| Crystal | Theory | Remark | Barrier height from the adsorbed reactant to the transition state [eV] |
|---|---|---|---|
| reaction Ir(CH2CHCHCH2)(Cp)* → Ir(Cp)* + CH2CHCHCH2* on Ir(100) | RPBE//rev-vdW-DF2 | the path may rise further; only an estimate, as no saddle converged; the reactant is unbound in this method, so this means little | 1.79 |